First-principles data

W2MoSi6 (001) (Fmmm) (t_film = 20.4 Å) was studied in DFT (PBEsol), where its E_vac − E_F equals 4.37 eV.